DFT results

## NbNi2Al3 (P4/mmm), neutral Nb vacancy, 24-atom cell, from the pure elements
DFT-HSE06 results
remark: doubtful: it includes the strain energy of another functional's geometry
E$_f$: 2.1 eV

## (101) Nb$_2$Pt surface (No. 140), film thickness 12.0 Å
DFT-r2SCAN results
density of states within about 0.2 eV of the Fermi energy: 0.989 states/eV per atom

## CuSeO$_4$ (No. 15), neutral Cu vacancy, 36 atoms per supercell
DSH results
remark: doubtful
computed max. energy gap near E$_F$: 3.438 eV

## MnTa$_2$S$_6$ (No. 12), nanosheet, 1-layer slab
SOGGA results
remark: doubtful: it includes the strain energy of another functional's geometry
formation enthalpy: -0.9 eV atom⁻¹

## (001) TiGa surface (No. 141), film thickness 9.6 Å
DFT-r2SCAN results
computed E$_g$: 0.0 eV

## Ti$_4$Nb$_3$Pt$_2$, (10-10)-oriented film, approximately 8 Å thick, indexed in the ordered unit cell, with Pd on the outermost Pt sites
HSE12s results
computed E$_g$: 0.0 eV

## (11-20) CoCuO$_3$ surface (No. 148), film thickness 9.7 Å
DFT-PBEsol results
remark: doubtful
specific surface energy: 1.2 J m⁻²

## InGa6P7 (P1), Si substituting for P (site 4 of 4), 1 in 21
MACE-MPA-0 (machine-learned potential) results
ΔE$_{sub}$: 1.0 eV

## (110) Sc$_2$Cu$_2$Sn surface (No. 65), film thickness 15.8 Å
DFT-HSE06 results
computed E$_g$: 0.0 eV

## (100) YAgS$_2$ surface (No. 12), film thickness 13.0 Å
DFT-HSE06 results
computed E$_g$ (direct): 3.061 eV

## CrCo5Al4 (P4/mmm), (101) surface, 11.1 Å film
DFT-PBEsol results
computed E$_g$: 0.0 eV

## (010) Ba$_3$Cu$_2$O$_5$ surface (No. 71), film thickness 6.1 Å
HSE12s+SOC results
computed E$_g$ (direct): 1.132 eV

## HfCu2 (I4/mmm), (110) surface, 4.6 Å film
DFT-PBEsol results
electron work function: 4.3 eV

## V3W6Cr2, (110) film, about 8 Å thick (on the ordered crystal's own axes), with Mo for the outermost Cr
DFT-r2SCAN results
density of states within about 0.2 eV of the Fermi energy: 0.719 states/eV per atom

## MoAl$_4$ (No. 8), Ga substitutional on Al (site 6 of 7), sublattice concentration 1/24
DFT-HSE06 results
density of states within about 0.4 eV of the Fermi energy: 0.254 states/eV per atom

## Pb$_3$GeTe$_{12}$ (No. 139)
DFT-PBEsol results
density of states within about 0.4 eV of the Fermi energy: 0.435 states/eV per atom

## KBr$_3$ (No. 166), neutral Br vacancy (2-fold site), 32 atoms per supercell
DFT-r2SCAN results
computed max. energy gap near E$_F$: 2.285 eV
computed highest occupied to lowest unoccupied eigenvalue gap: 0.000 eV

## Sc7AlN8 (Pmmm), neutral N vacancy (site 4 of 4), 32-atom cell, from the pure elements
DFT-HSE06 results
remark: doubtful: it includes the strain energy of another functional's geometry
E$_f$: 3.6 eV

## Hf$_4$CuP (No. 124), Ni substitutional on Cu, sublattice concentration 1/4
SevenNet-0 (machine-learned potential) results
ΔE$_{sub}$: -0.7 eV

## MgPb4S2Se3 (R3m), (11-20) surface, 6.2 Å film
DFT-r2SCAN results
remark: doubtful: the cells may differ in a second way, such as a distortion that only some of them made, so their differences needn't come from the stated change
specific surface energy: 0.5 J m⁻²

## (010) Ca$_2$VO$_4$ surface (No. 55), film thickness 4.6 Å
HSEsol results
ionization energy: 4.2 eV

## In$_2$Ga$_2$PSb$_3$ (No. 38), neutral P on the Ga site (next to 4 Sb), 32 atoms per supercell, pure elements as reference
SevenNet-l3i5 (machine-learned potential) results
E$_f$: 1.0 eV

## Ba2Au3Si (Pmm2), neutral O interstitial, 24-atom cell
DFT-r2SCAN results
density of states within about 0.4 eV of the Fermi energy: 0.385 states/eV per atom

## LaPd$_4$Ga (No. 65), Pb substitutional on Ga, sublattice concentration 1/6
DFT (LDA) results
density of states within about 0.4 eV of the Fermi energy: 0.382 states/eV per atom

## (110) MnP-type WP surface (No. 62), film thickness 4.2 Å
DFT-r2SCAN results
electron work function: 4.7 eV

## La$_5$AuSn$_2$ (No. 55), Sb substitutional on Sn, sublattice concentration 1/8
AM05 results
remark: doubtful: it includes the strain energy of another functional's geometry
ΔE$_{sub}$: -0.8 eV

## Hf$_4$O$_2$N$_3$ (No. 8)
DFT-r2SCAN results
formation enthalpy: -2.4 eV atom⁻¹

## ordered AlAs$_{0.8}$Sb$_{0.2}$ (No. 44)
DFT-r2SCAN results
incompressibility: 71 GPa

## Hf$_6$Zr$_2$Mn (No. 189), Ta substitutional on Zr, sublattice concentration 1/6
r2SCAN+SOC results
remark: doubtful: it includes the strain energy of another functional's geometry
ΔE$_{sub}$: 0.2 eV

## H$_2$MnSeO$_5$ (No. 15), Bi substitutional on Mn, sublattice concentration 1/4
DFT-HSE06 results
remark: not the ground state
computed max. energy gap near E$_F$: 2.110 eV
computed highest occupied to lowest unoccupied eigenvalue gap: 2.110 eV
total magnetic moment per cell: 16 μ_B
largest atomic spin magnetic moment: 4.431 μ_B

## (11-20) Pt$_3$Ni surface (No. 166), film thickness 6.8 Å
DFT-r2SCAN results
total magnetic moment per atom: 0.4 Bohr magnetons per atom

## ordered GaTe$_{0.5}$Se$_{0.5}$ (No. 2), neutral Te vacancy (site 2 of 2), 32 atoms per supercell, pure elements as reference
rVV10 results
E$_f$: 2.3 eV